Crystal; Symmetry; Functional; ⟨d⟩ from the Mo site to its 6 NNs [Å]
monoclinic WMoO₄ (tungsten molybdenum oxide); P2₁/c, #14; DFT (PBEsol); 2.018
Ti5MoC6; C2/m; DFT (PBEsol); 2.151